Calculated properties

compound  symmetry  system  method  remark  result
the reaction Hf(N(CH3)2)(NH2)(Cp)* + H* → Hf(NH2)(Cp)* + HN(CH3)2* on Hf/N-terminated HfN(100)  -  -  optB88-vdW//rev-vdW-DF2  the same calculation in rev-vdW-DF2 missed its lab check; the saddle is only one stage's, and another may be higher; DFT didn't follow the whole path  activation energy E_a (reference: reactants adsorbed separately) 2.24 eV
hydrogenated amorphous SiC with 42 atomic percent hydrogen (simulated as Si40C44H60)  -  one NO molecule, at the migration bottleneck of one glass model, centred 1.84 Å from the nearest atom before gas insertion, tightest contact 1.84 Å from guest N to host H  r2SCAN+rVV10  the glass is a bond-switching model; the search can miss sites where the gas takes an electron or reacts; for the intact gas, which may also react with the glass  length of the jump through the saddle point 1.6 Å; largest shift in position of a glass atom from before to after the hop 1.6 Å; activation energy for that single hop out of the shallower well (coarser computational settings) 1.03 eV; single-jump E_a from the more stable side (coarser settings) 1.41 eV
hafnon (hafnium silicate)  -  Co(Hf), charge -2, spin 3/2, about Cs symmetry, nucleus: O with 1 Si at 1.61 Å, 1 Hf at 2.16 Å and 1 Co at 2.19 Å, 2.19 Å from the atom with the most spin  hybrid DFT (HSE06)  -  isotropic ¹⁷O hyperfine constant A_iso -11.3 MHz; uniaxial hyperfine constant b of the oxygen-17 nucleus (A∥ = a + 2b) -1.66 MHz; spin density integrated over the atom's Voronoi cell 0.020 electrons; integrated s spin density inside the atomic PAW sphere 0.004 electrons; net p-electron spin within the atom's projector augmented-wave sphere 0.014 electrons
NH2 on Al/Co-terminated CoAl(110) with 6.6 preadsorbed Al(CH3) per nm²  -  simulation cell of 0.91 nm² in the surface plane  rev-vdW-DF2  this method missed its lab check on clean surfaces; the layer rearranges into a higher form than its reference, and a lower one may exist  E_f (vs. NH3(g), H2(g)) 0.11 eV; adsorption energy penalty vs. the clean surface (positive = weaker binding) 0.73 eV
gas-phase ion-pair formation e⁻ + Ti(OMe)3(OSiMe3) → Ti(OMe)2(OSiMe3)⁺ + OCH3⁻ + e⁻  -  -  B2GP-PLYP-D3(BJ)//ωB97X-D3(BJ)  not checked against measurements  reaction threshold energy from thermochemistry at 0 K 9.09 eV
fluorinated m-HfO2(-111) (18.3 F nm⁻²) after 4.6 nm⁻² O → 2 F exchanges  -  one impact of a neutral 25 eV Ar atom, normal impact, in-plane distance from the aim point 0.85 Å for F (depth 2.1 Å) and 1.61 Å for Hf (depth 2.9 Å), sample at 0 K, depths referenced to the topmost host atom, negative outward  r2SCAN molecular dynamics  the total energy wasn't well conserved; one trajectory, not a mean  total kinetic energy of the slab atoms after 34.7 fs 3.56 eV; total kinetic energy of the slab atoms after 39 fs 6.78 eV; total kinetic energy of the slab atoms after 62.5 fs 9.41 eV; total kinetic energy of the slab atoms after 110.1 fs 7.40 eV; total kinetic energy of the slab atoms after 181.9 fs 8.90 eV; total kinetic energy of the slab atoms after 223.9 fs 9.27 eV
silicon (100) surface in the 2×1 reconstruction with one chlorine atom at each end of every dimer  -  etch step (*Si)2SnCl2 + Cl2(g) → (*Si)SnCl3 + *SiCl (Cl2 breaking the Sn-Si back bond; once the site has reacted with 1 Cl2; Sn in place of the reacting Si atom), periodic slab with a lateral area of 1.18 nm²  rev-vdW-DF2//r2SCAN+rVV10  not checked against measurements; includes the strain of a crowded layer; other bonds change too  ΔE (separated reactants → product) -2.73 eV
hexagonal Os (osmium)  P63/mmc, No. 194  vacancy-mediated Cd diffusion, on the Os sublattice, in a pair with one Os vacancy  RPBE on r2SCAN geometries  not checked against measurements  migration barrier within the (001) plane 3.00 eV; upper bound on the migration barrier for three-dimensional diffusion 3.16 eV; highest saddle-point energy for solute jumps, relative to the most stable solute–vacancy pair 1.13 eV; impurity–vacancy binding energy (positive if attractive) 0.65 eV
SiOCN (amorphous, 11 at% H, model formula Si40O40N18C10H14)  -  reaction Si-N + H2S → Si-SH + H-N of one molecule with one Si-N bond, N bound to 3 Si is displaced from Si with 2 O and 2 N ligands, at a single representative 1.74 Å bond forming Si–N–Si angles of 107° and 124°  rev-vdW-DF2 on r2SCAN+rVV10 geometries  the same calculation in r2SCAN+rVV10 missed its lab check on reaction energies; the glass is a bond-switching model  energy change on reaction, starting from the free gas and the gas-free glass (negative when favoured) 1.78 eV
the reaction CH3CH(CH3)OH* → CH3CH(CH2)OH* + H* on Rh(111) precovered with 1.9 (Cp) per nm²  -  1.57 nm² cell  harmonic transition-state theory on r2SCAN+rVV10//rev-vdW-DF2  the same calculation in rev-vdW-DF2 missed its lab check on clean surfaces' barriers; the slab's lower magnetic state isn't used; may be too fast, as any rise to the separated fragments isn't counted  log₁₀ of the forward rate constant k_f (s⁻¹) at 200 °C 7.1; log₁₀ of the forward rate constant k_f (s⁻¹) at 300 °C 8.0; log₁₀ of the forward rate constant k_f (s⁻¹) at 400 °C 8.7
amorphous In-Zn oxide (In:Zn = 1:3)  -  Zn atom (bonded to 4 O; 2.30 Å from the defect) at an O vacancy holding one H (charge -1; as H on metal; the missing O was bonded to 1 In and 3 Zn; nearest metals Zn at 1.3 Å, In at 2.0 Å, Zn at 2.1 Å, Zn at 2.3 Å and Zn at 3.1 Å)  DFT (r2SCAN)  such values missed their lab check; a learned potential made the glass; it may ionize in a larger cell; metals trap two of the electrons, and in HSE06 such forms are almost never as stable as charge +1  ⁶⁷Zn quadrupole coupling C_Q (eQV_zz/h) 25.5 MHz; quadrupolar asymmetry 0.65
AlN(10-10) with one NH2 on each surface Al atom and one H on each surface N atom  -  surface N atom (bonded to 3 Al, and to Al of the adsorbate; 1.8 Å below the adsorbate-free surface's top heavy atom) beside the adsorbed product of the step N-AlMe(OiPr)* + N2H4 → N-Al(OiPr)(NHNH2)* + CH4 (earlier: AlMe2(OiPr) monomer binds at N-H and loses Me as CH4), adsorption density 1.08 nm⁻²  r2SCAN+rVV10  the product may have lower forms  smallest bond length d(N–Al) 1.85 Å; longest N–Al bond length 1.87 Å; N–Al bond length to the adsorbate 1.94 Å
Ge (germanium)  -  Cr(Ge), at the measured lattice, charge -1, spin 3/2, about C3v symmetry, nucleus: Ge with 3 Ge at 2.43 Å and 1 Cr at 2.45 Å, 2.45 Å from the atom with the most spin  hybrid DFT (HSE06)  may be spin-contaminated; sensitive to the k-mesh; the isotropic part lacks core polarization  isotropic hyperfine coupling A_iso of the ⁷³Ge nucleus 12.8 MHz; ⁷³Ge dipolar hyperfine constant T (A∥ = a_iso + 2T) 0.64 MHz
SiGeSeTe monolayer of the SnS structure type whose top side carries Si and Te and whose bottom side carries Ge and Se  -  lowest form kept from a search in a 2×2 cell, on the polar form's lattice, space group Pm  r2SCAN+rVV10  not checked against measurements; only roughly relaxed, and may have returned to the polar or another known form  magnitude of the electrostatic potential step across it 0.18 V; separation of the two outermost atomic planes 2.68 Å
reaction Ru(PhEt)(chd)* → Ru(cyclo[C(CH2CH2)CHCHCHCHCH])(chd)* + H* on Ru(10-15) precovered with 11.8 H per nm²  -  1.69 nm² cell, PhEt: ethylbenzene, chd: 1,3-cyclohexadiene  harmonic transition-state theory on r2SCAN+rVV10//rev-vdW-DF2  the same calculation in rev-vdW-DF2 missed its lab check on clean surfaces' barriers; an adsorbate's ring lies on the surface, and has nearly left its metal; may be too fast, as any rise to the separated fragments isn't counted  log₁₀ of the forward rate constant k_f (s⁻¹) at 200 °C 4.3; log₁₀ of the forward rate constant k_f (s⁻¹) at 300 °C 5.6; log₁₀ of the forward rate constant k_f (s⁻¹) at 400 °C 6.6
interstitial H in non-crystalline Sn-Zn oxide of metal ratio Sn:Zn = 1:1  -  net charge -1, hydroxide with Zn–O = 2.02 and 2.33 Å, Sn–O = 2.16 Å, shortest noncovalent H···O distance 1.73 Å  DFT (r2SCAN)  a learned potential made the glass; this method's wavenumbers just missed their lab check  O-H stretching frequency in the harmonic approximation 3285 cm^-1; r(O–H) 0.986 Å; Bader atomic charge of H 0.63 e